NpCu<sub>2</sub>Ge<sub>2</sub> (No. 139), Mn<sub>Cu</sub>, site fraction 1/10 by DFT-PBEsol → lattice constant a 4.000 Å, lattice constant c 10.21 Å, mean distance from the doped site to its 4 nearest neighbours 2.389 Å, change in volume per atom 0.129 %
BaCaLa2Rh (P2/m), Cd substituting for Ca, 1 in 6 by DFT (r2SCAN) → lattice constant a 5.590 Å, lattice constant b 5.564 Å, lattice constant c 6.031 Å, mean distance from the doped site to its 2 nearest neighbours 2.759 Å, change in volume per atom -2.855 %
Ge<sub>3</sub>Si<sub>3</sub>N<sub>8</sub> (No. 174), Bi<sub>Si</sub>, site fraction 1/6 by DFT (r2SCAN) → lattice constant a 7.991 Å, lattice constant c 3.068 Å, mean distance from the doped site to its 4 nearest neighbours 2.124 Å, change in volume per atom 6.066 %
CaCu<sub>4</sub>Zn<sub>2</sub> (No. 139) by DFT (r2SCAN) → lattice constant a 6.414 Å, lattice constant c 4.987 Å, density 6.880 g/cm³, mean distance to the nearest neighbour 2.507 Å, mean distance from Cu to its 11 nearest neighbours 2.706 Å